Calculations on Y3AsS2(100) surface in Immm (7.9 Å film) with r²SCAN yield a surface energy per unit area of 1.27 J m⁻².

Calculations on SrPtO3(10-11) surface in R-3 (9.2 Å film) with r2SCAN+rVV10 (remark: doubtful: it includes the strain energy of another functional's geometry) yield a surface energy per unit area of 1.41 J m⁻².

With HSE, we obtain for Cu4Al(0001) surface in P-3m1 (20.3 Å film) (remark: doubtful: it includes the strain energy of another functional's geometry) a surface energy per unit area of 1.54 J m⁻².

With r2SCAN+SOC, we obtain for TiNb2Ru3(110) surface in P4/mmm (8.6 Å film) (remark: doubtful: it includes the strain energy of another functional's geometry) a surface energy per unit area of 2.38 J m⁻².

Calculations on half-Heusler HfPtPb(110) surface (4.5 Å film) with PET-MAD-S 1.6 (machine-learned potential) yield a surface energy per unit area of 1.44 J m⁻².

With r²SCAN, we obtain for the (110) surface of LuNiAl2 in Cmcm (11.1 Å film) a surface energy per unit area of 1.93 J m⁻².

Calculations on the (100) surface of SrIr2SnSb in P4/nmm (8.8 Å film) with vdW-DF-cx (remark: doubtful: it includes the strain energy of another functional's geometry) yield a surface energy per unit area of 1.24 J m⁻².

With r²SCAN, we obtain for HfCoAl2(001) surface in Cmcm (6.6 Å film) a surface energy per unit area of 2.23 J m⁻².

With r²SCAN, we obtain for NiTi(100) surface in Pnma (10.2 Å film) a surface energy per unit area of 2.34 J m⁻².

With PET-OMat-S+D3(BJ) (machine-learned potential), we obtain for Cd3Se2Te(010) surface in Fdd2 (19.8 Å film) a surface energy per unit area of 0.40 J m⁻².

With r²SCAN, we obtain for NbW5Mo4(101) surface in P4/mmm (12.4 Å film) a surface energy per unit area of 3.77 J m⁻².

Calculations on the (11-20) surface of PdAg in P-6m2 (8.4 Å film) with EAM (force field) yield a surface energy per unit area of 1.37 J m⁻².

With r²SCAN, we obtain for NiHfAs2(100) surface in P4/nmm (3.8 Å film) a surface energy per unit area of 0.93 J m⁻².

With r2SCAN+rVV10, we obtain for the (111) surface of Na2PdH6 in Fm-3m (4.2 Å film) a surface energy per unit area of 0.28 J m⁻².

With GGA-PBEsol, we obtain for Pd3Se2(0001) surface in R32 (10.4 Å film) a surface energy per unit area of 1.16 J m⁻².

Calculations on Cs3IrF6(010) surface in C2/m (12.8 Å film) with GGA-PBEsol yield a surface energy per unit area of 0.25 J m⁻².